Q: What does r²SCAN give for Pt5PdCo6 (Immm) (+1.6% biaxial strain in the (001) plane)?
A: The computed band gap is 0.00 eV.

Q: What does MACE-MPA-0 (machine-learned potential) give for Cu2CoSiSe4 (Pmn21) (remark: not the ground state)?
A: The lowest zone-centre optic mode frequency (negative when imaginary) is 46.57 cm-1.

Task: estimate the PBEsol result for BaAg2 (P6/mmm).
Answer: near-Fermi-level density of states (DOS, window half-width ≈ 0.2 eV) 0.419 states/eV per atom, ⟨v_F⟩ 5.807 10⁵ m/s, Hill shear modulus 16.74 GPa, E_VRH 43.91 GPa, elastic stiffness c11 75.27 GPa and elastic stiffness c12 42.67 GPa

Task: estimate the optPBE-vdW result for TiAl5TaCr2 (Cm) (remark: doubtful: it includes the strain energy of another functional's geometry).
Answer: E_f -0.14 eV atom⁻¹

Q: What does r²SCAN give for BaSrHg2Sb2 (P-3m1) (at 6 GPa)?
A: The volume change is -12.67 %.

Q: What does r²SCAN give for MnFe7 (Im-3m)?
A: The total magnetic moment per atom is 2.77 μ_B/atom.

Q: What does WC give for ScPtPdCu (Pmmm) (remark: doubtful: it includes the strain energy of another functional's geometry)?
A: The E_f is -0.82 eV atom⁻¹.

Task: estimate the HSE06+D3 result for C2N4O4Te3 (C2/c) (+2% uniaxial strain along [100]).
Answer: computed band gap 1.29 eV

Q: What does SG4 give for Cd2Zn3Ga3 (R32)?
A: The cell volume per atom is 17.5 Å³/atom.

Task: estimate the PBEsol result for Re3SnS4Te4 (R3m).
Answer: near-Fermi-level density of states (DOS, window half-width ≈ 0.4 eV) 0.406 states/eV per atom

Q: What does mBEEF give for Co2CuAl (P4/mmm)?
A: The total magnetic moment per atom is 0.54 μ_B/atom.

Q: What does PBEsol give for Ti2TaCr (P4/mmm)?
A: The near-Fermi-level density of states (DOS, window half-width ≈ 0.2 eV) is 1.423 states/eV per atom and the ⟨v_F⟩ is 3.263 10⁵ m/s.